Sr3CrSbO7 (I4mm) was studied in r2SCAN, where its Neel temperature equals 113 K, its mean field temperature equals 281 K, its Curie Weiss temperature equals -294 K, its magnon bandwidth equals 49 meV and its fastest magnon speed equals 21 km/s. Within r2SCAN, Sc12Ni6Ag (Im-3) is found to have a volume of 19.1 Å³/atom.